Relaxed structures from a DFT study of O on P's site at the In core of the perfect 60° dislocation in InP (F-43m)

They can include metastable forms and reference structures, such as a clean host or a free molecule. Learned potentials proposed many of the starting structures, and made any amorphous part.

The defect in the dipole's cell (In288OP287, net moment 1 μB), relaxed in r2SCAN:
576
Lattice="19.6787 -20.5315 -0.9592 23.5939 20.5315 0.4259 0 0 16.707" pbc="T T T"
P 23.93 -3.853 -0.062
In 19.054 -2.974 -0.068
In 26.341 -2.993 -0.055
P 16.713 -3.881 0.039
P 21.707 -7.262 0.123
P 29.095 -7.179 0.135
In 24.113 -6.412 0.09
P 31.59 -3.539 0.084
P 21.494 -17.534 0.209
In 16.721 -16.679 0.235
In 23.959 -16.661 0.204
P 24.13 -14.093 0.223
In 26.578 -13.256 0.228
P 26.641 -10.668 0.19
In 21.77 -9.821 0.198
In 29.078 -9.795 0.214
In 16.91 -6.418 0.207
In 31.523 -6.2 0.188
P 11.421 -0.63 0.237
P 16.928 -14.133 0.337
In 19.329 -13.246 0.259
P 19.369 -10.691 0.26
In 34.218 -2.794 0.348
In 14.627 -9.845 0.399
P 14.554 -7.318 0.409
P 12.245 -10.699 0.54
In 12.063 -3.082 0.454
In 9.827 -6.613 0.644
P 42.147 -0.47 0.582
P 35.088 -0.302 0.614
In 37.548 0.417 0.596
P 37.886 2.962 0.732
P 7.414 -7.333 0.771
P 9.804 -4.126 0.802
In 33.528 4.027 0.791
In 5.358 -2.937 0.933
In 35.859 7.326 0.898
P 33.465 6.534 0.957
P 6.041 -0.451 1.142
In 1.323 0.461 1.105
P 31.138 3.246 1.054
In 31.017 10.684 1.115
In 8.573 0.385 1.164
P 9.208 2.9 1.194
In 28.649 7.373 1.21
P 28.615 9.893 1.224
In 11.794 3.609 1.278
P 11.772 6.257 1.255
P 26.311 6.419 1.314
In 14.187 7.213 1.32
P 14.207 9.831 1.255
P 21.487 9.812 1.344
In 16.643 10.681 1.324
In 23.886 10.69 1.313
P 23.952 13.247 1.347
P 16.724 13.268 1.321
In 26.346 14.151 1.302
In 31.47 0.743 1.435
P 16.859 2.957 1.445
In 26.46 3.871 1.367
P 19.116 6.392 1.384
In 21.522 7.249 1.375
In 19.174 14.093 1.364
P 19.405 16.656 1.43
P 26.545 16.7 1.395
In 21.864 17.543 1.436
P 14.923 -0.555 1.467
P 24.115 2.96 1.481
In 19.267 3.825 1.477
In 17.264 0.404 1.632
P 22.161 -0.462 1.725
P 29.28 -0.419 1.714
In 24.527 0.425 1.721
P 20.282 -3.85 2.041
In 22.664 -2.989 2.001
P 27.677 -3.806 2.067
In 15.503 -3.005 2.109
In 30.111 -2.867 2.1
P 25.371 -7.247 2.19
In 20.488 -6.401 2.206
In 27.794 -6.38 2.206
P 17.872 -17.561 2.319
In 20.309 -16.662 2.29
P 20.507 -14.106 2.342
In 22.928 -13.237 2.31
P 22.984 -10.671 2.288
P 30.277 -10.718 2.315
In 25.407 -9.821 2.271
P 18.109 -7.278 2.296
P 32.731 -7.147 2.298
In 15.793 -13.239 2.441
In 18.187 -9.824 2.355
In 35.194 -6.342 2.429
P 15.804 -10.701 2.476
In 13.363 -6.481 2.511
P 13.223 -3.961 2.52
P 35.377 -3.746 2.463
In 11.048 -9.908 2.647
In 37.908 -2.984 2.556
P 11.015 -7.403 2.714
P 38.588 -0.485 2.701
In 41.029 0.431 2.679
In 33.921 0.648 2.716
In 6.289 -6.445 2.88
In 8.775 -3.175 2.92
P 34.53 3.125 2.927
In 36.914 3.905 2.888
P 6.375 -3.911 3.004
P 37.002 6.436 2.963
In 32.267 7.328 3.089
P 2.449 -0.431 3.192
In 4.918 0.457 3.226
P 5.466 2.991 3.25
In 29.973 4.028 3.195
P 32.23 9.849 3.168
P 9.525 -0.733 3.284
In 7.98 3.797 3.277
P 8.099 6.383 3.28
P 29.873 6.543 3.262
In 10.566 7.191 3.329
In 27.443 10.734 3.326
In 13.004 10.756 3.326
In 13.559 0.259 3.431
P 13.137 2.842 3.39
P 15.452 6.373 3.425
In 25.117 7.277 3.407
P 17.861 9.816 3.418
P 25.07 9.828 3.396
In 20.284 10.666 3.433
P 27.481 13.269 3.381
In 22.782 14.11 3.444
P 27.681 3.02 3.453
In 15.556 3.784 3.502
P 22.738 6.395 3.468
In 17.875 7.238 3.464
P 20.364 13.232 3.451
P 23.011 16.667 3.518
In 25.433 17.587 3.496
P 20.522 2.969 3.586
In 22.904 3.84 3.557
P 18.544 -0.456 3.764
P 25.771 -0.459 3.84
In 20.916 0.425 3.779
In 28.099 0.509 3.762
P 23.936 -3.844 4.114
In 19.054 -2.973 4.109
In 26.347 -2.979 4.117
P 16.713 -3.88 4.216
P 21.713 -7.256 4.3
P 29.089 -7.189 4.311
In 24.118 -6.405 4.266
P 31.569 -3.561 4.254
P 21.483 -17.528 4.376
In 16.783 -16.682 4.444
In 23.95 -16.66 4.375
P 24.127 -14.093 4.398
In 26.576 -13.259 4.403
In 19.337 -13.241 4.439
P 19.376 -10.686 4.438
P 26.638 -10.672 4.366
In 21.776 -9.816 4.376
In 29.075 -9.802 4.391
In 16.909 -6.417 4.384
In 31.513 -6.214 4.362
P 11.421 -0.632 4.415
P 16.941 -14.129 4.515
In 14.625 -9.846 4.576
P 14.553 -7.318 4.586
In 12.064 -3.085 4.63
In 34.188 -2.864 4.566
P 12.248 -10.713 4.714
In 9.828 -6.617 4.821
P 42.146 -0.466 4.76
P 34.937 -0.372 4.801
In 37.424 0.434 4.762
P 7.419 -7.352 4.942
P 9.805 -4.13 4.979
P 37.978 2.95 4.952
In 5.359 -2.941 5.114
In 33.455 4.053 5.083
In 35.861 7.304 5.068
P 33.45 6.558 5.174
P 6.039 -0.453 5.321
In 8.57 0.384 5.341
In 1.321 0.466 5.282
P 31.101 3.193 5.292
In 31.03 10.66 5.279
P 9.204 2.9 5.372
P 11.77 6.258 5.431
In 28.672 7.347 5.366
P 14.206 9.834 5.43
P 28.627 9.871 5.392
In 11.791 3.609 5.455
In 26.476 3.875 5.542
P 26.323 6.419 5.49
In 14.186 7.215 5.495
P 21.488 9.812 5.523
In 16.639 10.692 5.492
In 23.888 10.689 5.493
P 23.953 13.246 5.526
P 16.716 13.282 5.482
In 19.169 14.098 5.538
In 26.346 14.15 5.484
P 14.925 -0.553 5.645
P 16.863 2.958 5.623
P 19.118 6.393 5.563
In 21.525 7.25 5.555
P 19.398 16.66 5.602
P 26.544 16.699 5.575
In 21.857 17.547 5.61
P 24.129 2.962 5.654
In 19.272 3.826 5.657
In 17.267 0.406 5.81
P 22.165 -0.461 5.902
P 29.317 -0.424 5.892
In 24.531 0.426 5.891
P 20.284 -3.848 6.218
P 27.679 -3.803 6.242
In 22.667 -2.987 6.177
In 31.416 0.851 6.187
In 15.503 -3.003 6.286
In 30.121 -2.896 6.287
In 25.41 -9.819 6.448
P 25.373 -7.245 6.367
In 20.49 -6.399 6.382
In 27.796 -6.38 6.382
P 17.912 -17.57 6.525
In 20.334 -16.661 6.48
P 20.514 -14.103 6.521
In 22.933 -13.234 6.488
P 22.988 -10.668 6.466
P 30.274 -10.723 6.492
In 18.19 -9.821 6.531
P 18.111 -7.274 6.472
P 32.727 -7.157 6.474
In 15.803 -13.234 6.615
In 35.197 -6.376 6.617
P 15.808 -10.697 6.652
In 13.364 -6.479 6.688
P 13.224 -3.959 6.697
P 35.384 -3.795 6.658
In 37.903 -2.988 6.734
In 11.054 -9.911 6.82
P 38.545 -0.478 6.843
In 41.001 0.43 6.842
P 11.019 -7.404 6.891
In 34.038 0.679 6.984
In 6.295 -6.464 7.054
In 8.776 -3.178 7.095
In 36.93 3.919 7.056
P 37.012 6.445 7.142
P 6.379 -3.926 7.178
P 34.54 3.165 7.191
In 32.269 7.356 7.29
P 2.444 -0.426 7.368
In 4.914 0.461 7.402
P 5.455 2.995 7.426
In 29.935 4.052 7.397
P 29.875 6.558 7.448
P 32.229 9.869 7.36
P 9.524 -0.735 7.459
In 7.973 3.796 7.453
P 8.095 6.381 7.457
In 10.563 7.187 7.506
In 13 10.749 7.504
In 27.457 10.714 7.499
In 13.557 0.258 7.606
P 13.136 2.842 7.565
P 27.664 3.008 7.646
P 15.45 6.374 7.6
P 22.747 6.393 7.646
In 17.872 7.243 7.637
In 25.129 7.273 7.587
P 17.856 9.823 7.588
P 25.077 9.823 7.573
In 20.28 10.669 7.608
P 20.359 13.236 7.624
P 27.487 13.253 7.555
In 22.777 14.114 7.618
In 15.554 3.785 7.677
In 22.923 3.838 7.737
P 23.005 16.672 7.693
In 25.427 17.592 7.671
P 20.536 2.972 7.764
P 18.55 -0.453 7.942
In 28.084 0.493 7.947
P 25.765 -0.472 8.015
In 20.925 0.427 7.958
P 23.936 -3.847 8.292
In 19.056 -2.971 8.287
In 26.348 -2.991 8.297
In 24.118 -6.407 8.444
P 16.715 -3.878 8.393
P 31.576 -3.569 8.44
P 26.638 -10.672 8.545
P 21.712 -7.256 8.477
P 29.088 -7.19 8.489
In 31.516 -6.224 8.541
P 21.482 -17.53 8.574
In 16.788 -16.681 8.627
In 23.949 -16.661 8.561
P 24.126 -14.093 8.578
In 26.575 -13.259 8.582
In 19.34 -13.24 8.616
P 19.377 -10.685 8.615
In 21.777 -9.816 8.553
In 29.074 -9.804 8.568
In 16.911 -6.416 8.561
P 11.421 -0.633 8.591
P 16.945 -14.128 8.692
In 34.201 -2.89 8.748
In 14.626 -9.845 8.752
P 14.554 -7.317 8.763
In 12.063 -3.085 8.807
P 12.248 -10.714 8.892
P 42.127 -0.461 8.928
In 9.828 -6.618 8.996
P 35.014 -0.415 9.022
In 37.476 0.43 8.954
P 7.42 -7.357 9.128
P 37.984 2.954 9.131
P 9.804 -4.131 9.156
In 35.862 7.303 9.246
In 5.36 -2.94 9.281
In 33.448 4.054 9.343
P 33.451 6.558 9.371
P 6.042 -0.453 9.491
In 8.572 0.384 9.515
In 1.308 0.466 9.455
P 9.204 2.9 9.545
P 31.093 3.183 9.485
In 31.033 10.654 9.478
In 11.791 3.609 9.63
P 11.77 6.256 9.607
In 28.68 7.336 9.562
P 14.205 9.83 9.607
P 28.63 9.862 9.579
In 26.345 14.151 9.649
In 26.493 3.869 9.748
P 19.115 6.395 9.734
P 26.328 6.414 9.675
In 14.185 7.213 9.672
In 21.522 7.25 9.725
P 21.486 9.813 9.693
In 16.64 10.682 9.675
In 23.886 10.689 9.662
P 23.952 13.247 9.696
P 16.719 13.269 9.672
In 19.168 14.097 9.715
P 26.545 16.7 9.743
P 14.922 -0.555 9.82
P 16.86 2.958 9.797
P 24.142 2.962 9.842
In 19.269 3.828 9.827
P 19.395 16.661 9.78
In 21.855 17.549 9.789
In 17.263 0.406 9.984
P 22.178 -0.457 10.081
P 29.327 -0.427 10.073
In 24.548 0.426 10.079
In 31.446 0.824 10.347
P 20.286 -3.847 10.395
P 27.68 -3.806 10.423
In 22.668 -2.986 10.355
P 25.372 -7.246 10.544
In 15.502 -3.004 10.463
In 30.123 -2.898 10.47
P 22.985 -10.67 10.644
In 25.408 -9.82 10.626
P 18.111 -7.275 10.649
In 20.49 -6.398 10.559
In 27.795 -6.382 10.561
P 17.875 -17.564 10.733
In 20.311 -16.663 10.672
P 20.508 -14.105 10.703
In 22.929 -13.236 10.668
P 30.274 -10.723 10.67
In 18.19 -9.821 10.707
P 32.728 -7.159 10.655
In 15.801 -13.234 10.789
P 15.807 -10.697 10.828
In 35.197 -6.378 10.802
In 13.363 -6.481 10.865
P 13.223 -3.961 10.874
P 35.384 -3.793 10.855
In 37.905 -2.993 10.916
In 11.049 -9.91 10.993
P 38.569 -0.486 11.039
In 41.016 0.431 11.029
P 11.016 -7.404 11.067
In 6.288 -6.446 11.224
In 34.06 0.661 11.159
In 36.929 3.915 11.229
In 8.775 -3.175 11.271
P 37.011 6.442 11.321
P 6.375 -3.911 11.352
P 34.548 3.147 11.446
P 2.448 -0.43 11.534
In 32.283 7.318 11.5
P 9.525 -0.732 11.635
In 4.917 0.458 11.573
P 5.465 2.991 11.602
In 7.98 3.796 11.63
In 29.991 4.019 11.64
P 8.098 6.381 11.634
P 29.886 6.532 11.644
P 32.234 9.84 11.555
P 13.136 2.843 11.741
In 10.564 7.187 11.684
P 25.069 9.827 11.745
In 13.002 10.747 11.682
In 27.442 10.732 11.664
P 27.481 13.268 11.726
In 13.558 0.26 11.783
P 15.45 6.373 11.777
P 22.737 6.395 11.818
In 17.873 7.238 11.814
In 25.117 7.276 11.758
P 17.859 9.816 11.768
In 20.282 10.666 11.783
P 20.363 13.231 11.798
In 22.781 14.11 11.792
In 25.433 17.588 11.844
P 20.523 2.97 11.935
P 27.699 3.007 11.851
In 15.554 3.784 11.853
In 22.906 3.84 11.906
P 23.011 16.667 11.864
P 18.542 -0.457 12.114
In 20.914 0.425 12.126
P 25.796 -0.46 12.201
In 28.132 0.493 12.155
P 23.938 -3.844 12.469
In 19.054 -2.974 12.463
In 26.35 -2.984 12.477
In 24.118 -6.406 12.621
P 16.713 -3.881 12.57
P 31.575 -3.569 12.622
P 21.496 -17.534 12.742
In 23.959 -16.661 12.733
P 26.639 -10.671 12.721
In 21.772 -9.819 12.731
In 29.075 -9.802 12.746
P 21.711 -7.258 12.654
P 29.089 -7.188 12.667
In 16.909 -6.418 12.737
In 31.516 -6.222 12.72
In 16.722 -16.686 12.837
P 24.129 -14.094 12.754
In 26.578 -13.258 12.759
In 19.329 -13.247 12.797
P 19.371 -10.691 12.793
P 11.421 -0.63 12.767
P 16.927 -14.136 12.872
In 14.626 -9.846 12.928
P 14.553 -7.319 12.94
In 34.193 -2.877 12.941
In 12.064 -3.082 12.984
P 12.244 -10.703 13.068
P 42.158 -0.474 13.098
In 37.472 0.417 13.136
In 9.827 -6.613 13.172
P 34.998 -0.379 13.237
P 7.414 -7.334 13.296
P 9.804 -4.126 13.332
P 37.882 2.955 13.357
In 35.863 7.321 13.416
In 5.358 -2.937 13.461
In 1.33 0.461 13.629
In 33.519 3.989 13.649
P 33.477 6.506 13.592
In 31.018 10.683 13.635
P 6.039 -0.451 13.669
In 8.571 0.384 13.692
P 9.207 2.9 13.723
In 28.649 7.371 13.713
P 28.616 9.891 13.741
P 31.154 3.168 13.759
In 11.793 3.608 13.808
P 11.77 6.256 13.785
P 26.312 6.416 13.843
P 14.206 9.83 13.786
In 23.884 10.691 13.84
In 26.345 14.152 13.829
In 26.463 3.868 13.916
P 19.115 6.393 13.913
In 14.186 7.212 13.85
In 21.521 7.25 13.904
P 21.486 9.812 13.872
In 16.643 10.677 13.852
P 23.951 13.248 13.874
P 16.724 13.263 13.851
In 19.174 14.089 13.891
P 26.544 16.7 13.923
P 14.924 -0.553 13.997
P 16.859 2.958 13.974
P 24.116 2.96 14.007
In 19.268 3.826 14.005
P 19.409 16.651 13.951
In 21.867 17.54 13.961
P 22.155 -0.467 14.248
In 17.265 0.406 14.161
In 24.517 0.423 14.234
P 29.409 -0.39 14.271
In 22.662 -2.993 14.531
P 20.28 -3.856 14.571
P 27.688 -3.792 14.599
In 15.504 -3.002 14.639
P 25.376 -7.242 14.721
In 20.482 -6.408 14.736
In 27.799 -6.371 14.738
In 30.129 -2.874 14.652
In 20.33 -16.662 14.834
In 22.932 -13.235 14.842
P 22.987 -10.669 14.82
P 30.276 -10.721 14.847
In 25.41 -9.817 14.802
P 18.103 -7.288 14.825
P 32.729 -7.155 14.833
P 17.905 -17.576 14.881
P 20.512 -14.105 14.876
In 18.173 -9.838 14.884
In 15.771 -13.27 14.968
P 15.787 -10.725 15.005
In 13.366 -6.475 15.042
In 35.201 -6.38 14.977
P 35.404 -3.8 15.017
In 31.401 0.935 15.007
P 13.224 -3.956 15.051
In 37.925 -2.997 15.085
In 11.052 -9.899 15.173
P 11.018 -7.394 15.244
P 38.61 -0.499 15.197
In 41.046 0.418 15.193
In 34.155 0.946 15.332
In 6.287 -6.446 15.405
In 8.775 -3.174 15.449
In 36.696 3.891 15.422
P 6.375 -3.911 15.531
O 34.548 3.271 15.529
P 36.954 6.412 15.499
In 32.25 7.395 15.638
P 2.45 -0.43 15.719
P 32.223 9.9 15.712
P 9.524 -0.732 15.812
In 4.919 0.459 15.755
P 5.467 2.992 15.78
In 7.981 3.796 15.807
In 29.891 4.127 15.755
P 8.099 6.382 15.811
P 29.849 6.622 15.802
In 27.443 10.729 15.848
P 13.137 2.843 15.919
In 10.566 7.188 15.861
In 25.116 7.279 15.935
P 17.86 9.816 15.948
P 25.068 9.829 15.923
In 13.002 10.751 15.86
P 27.481 13.266 15.906
In 13.559 0.259 15.96
P 27.661 2.991 16.002
In 15.555 3.784 16.031
P 15.451 6.373 15.955
P 22.737 6.394 15.996
In 17.874 7.237 15.993
In 20.283 10.665 15.962
P 20.364 13.232 15.979
In 22.782 14.11 15.972
P 23.011 16.667 16.046
In 25.432 17.588 16.024
P 20.521 2.968 16.113
In 22.903 3.838 16.085
P 18.544 -0.457 16.293
In 20.918 0.424 16.306
In 28.052 0.449 16.287
P 25.725 -0.481 16.358
